{"compound": "Ca-Mg-In compound Ca3MgIn", "space_group": "#63", "system": "(001) surface, 8.2 Å thin film", "method": "r2SCAN", "work function φ [eV]": 3.2}